Calculated properties

## the reaction RuO3(OH)* → RuO4* + H* on Ru(10-11)
harmonic transition-state theory on RPBE//rev-vdW-DF2 results
remark: a bond is so stretched that an adsorbate may be little more than its pieces; the barrier may be far too high, as the path may not begin at the reactant's lowest pose
log10 of the forward rate constant in s⁻¹ at 200 °C: -1.0
log10 of the forward rate constant in s⁻¹ at 300 °C: 1.5
log10 of the forward rate constant in s⁻¹ at 400 °C: 3.3

## reaction Ir(acac)3* → Ir(acac)2* + acac* on Ir(111) precovered with 3.7 NH per nm², 1.61 nm² cell, acac: acetylacetonate
harmonic transition-state theory on optB88-vdW//rev-vdW-DF2 results
remark: the same calculation in rev-vdW-DF2 missed its lab check on clean surfaces' barriers; the search may have missed a lower arrangement of the layer; may be too fast, as any rise to the separated fragments isn't counted
log10 of the forward rate constant in s⁻¹ at 200 °C: -7.1
log10 of the forward rate constant in s⁻¹ at 300 °C: -4.2
log10 of the forward rate constant in s⁻¹ at 400 °C: -2.0
log10 of the unblocked reaction probability per gas-surface encounter at 300 °C (no blocking by the layer): -10.8

## the reaction CH3CH2CH2N(CH3)CH3* → CH3CHCH2N(CH3)CH3* + H* on Al-terminated θ-CuAl2(001)
harmonic transition-state theory on optB88-vdW//rev-vdW-DF2 results
remark: the same calculation in rev-vdW-DF2 missed its lab check on barriers
log10 of the forward rate constant in s⁻¹ at 200 °C: -0.2
log10 of the forward rate constant in s⁻¹ at 300 °C: 2.0
log10 of the forward rate constant in s⁻¹ at 400 °C: 3.5
log10(k_rev/s⁻¹) at 300 °C, per site at unit coverages: 0.7
log10 of the fraction of gas-phase collisions with the surface that lead to reaction at 300 °C: -6.5

## reaction MoCpN* → Mo(Cp)* + N* on Mo/N-terminated β-Mo2N(001)
harmonic transition-state theory on optB88-vdW//rev-vdW-DF2 results
remark: the same calculation in rev-vdW-DF2 missed its lab check on barriers
log10 of the forward rate constant in s⁻¹ at 200 °C: 7.6
log10 of the forward rate constant in s⁻¹ at 300 °C: 8.6
log10 of the forward rate constant in s⁻¹ at 400 °C: 9.3
log10(k_rev/s⁻¹) at 300 °C, per site at unit coverages: 8.5